- willemite-II silicon nitride: SCAN energy relative to the P63/m structure 100.0 meV/atom